Computed values

wurtzite-stannite CZGSe / GW (G0W0 from r2SCAN) / computed band gap 0.6 eV; vs measured: Cu2ZnGeSe4 (phase not stated): band gap 1.63 eV (direct)
Al2AuS3I (#8) / TASK / direction-averaged hole mass mh (harmonic mean) 1.664 m_0